Calculated properties

YIrCoSi2 (space group I-4m2), at the lattice parameters of CaIrCoSi2 / optPBE-vdW / density of states within about 0.2 eV of the Fermi level 0.470 states/eV per atom
Rh2Sn3Ge (space group Fmm2), at the lattice parameters of Rh2InSn3 / TPSS / density of states within about 0.2 eV of the Fermi level 0.431 states/eV per atom
MgPd5 (space group Cmmm), -1.2% equibiaxial strain in (001) / r²SCAN+SOC / density of states within about 0.2 eV of the Fermi level 0.948 states/eV per atom / energy relative to the unstrained cell 2.034 meV/atom / mean in-plane stress, positive in tension -1.970 GPa
AlZr2Ti (space group P4/mmm), at the lattice parameters of MgZr2Ti / GGA-PBEsol / density of states within about 0.2 eV of the Fermi level 1.188 states/eV per atom / mean Fermi velocity 2.588 10⁵ m/s / Drude plasma energy (mean over directions) 4.051 eV / Drude plasma energy (in the basal plane) 4.166 eV / Drude plasma energy (along c) 3.812 eV / resistivity times mean free path, ρλ (mean over directions) 12.26 10⁻¹⁶ Ω m²
CaRuCoSi2 (space group I-4m2) / r²SCAN / density of states within about 0.2 eV of the Fermi level 0.526 states/eV per atom / Drude plasma energy (mean over directions) 3.880 eV / Drude plasma energy (in the basal plane) 3.599 eV / Drude plasma energy (along c) 4.388 eV / resistivity times mean free path, ρλ (mean over directions) 13.80 10⁻¹⁶ Ω m² / resistivity times mean free path, ρλ (in the basal plane) 15.85 10⁻¹⁶ Ω m²
Sn7Ge (space group Cm), P = 2 GPa / HSE / density of states within about 0.2 eV of the Fermi level 0.027 states/eV per atom
AuPd (space group P-6m2), at the lattice parameters of PtPd / HSE / density of states within about 0.2 eV of the Fermi level 0.339 states/eV per atom / mean Fermi velocity 10.07 10⁵ m/s
TaNb2SiC4 (space group P3m1), at 4.5 GPa / HSE / density of states within about 0.2 eV of the Fermi level 0.234 states/eV per atom
Nb3Ru4Al (space group I4/mmm) / WC / density of states within about 0.2 eV of the Fermi level 0.740 states/eV per atom
Rh2Ir (space group Immm) / GGA-PBEsol / density of states within about 0.2 eV of the Fermi level 1.082 states/eV per atom / mean Fermi velocity 5.030 10⁵ m/s / shear modulus (Hill average) 198.0 GPa / Young's modulus (Hill average) 494.8 GPa / Poisson's ratio (Hill average) 0.250 / longitudinal speed of sound in a polycrystal 6.069 km/s
Ti2PtPdGa2 (space group P-6m2) / GGA-PBEsol / density of states within about 0.2 eV of the Fermi level 0.623 states/eV per atom / Drude plasma energy (mean over directions) 5.155 eV / Drude plasma energy (in the basal plane) 3.538 eV / Drude plasma energy (along c) 7.396 eV / resistivity times mean free path, ρλ (mean over directions) 9.548 10⁻¹⁶ Ω m² / resistivity times mean free path, ρλ (in the basal plane) 18.72 10⁻¹⁶ Ω m²
CePdP (space group P63/mmc) / GGA-PBEsol / density of states within about 0.2 eV of the Fermi level 2.705 states/eV per atom / spin polarisation near the Fermi level 75.23 % / largest spin moment on one atom 0.733 μB
Pb2Si3 (space group R-3m) / PBEsol+SOC / density of states within about 0.2 eV of the Fermi level 0.092 states/eV per atom
Sc2HfTaO (space group P4/mmm) / LAK / density of states within about 0.2 eV of the Fermi level 0.924 states/eV per atom
LiAu2ZnAl (space group P3m1) / PBEsol+D3(BJ) / density of states within about 0.2 eV of the Fermi level 0.296 states/eV per atom
MgPd2Zn (space group Fm-3m) / LDA / density of states within about 0.2 eV of the Fermi level 0.420 states/eV per atom / mean Fermi velocity 7.041 10⁵ m/s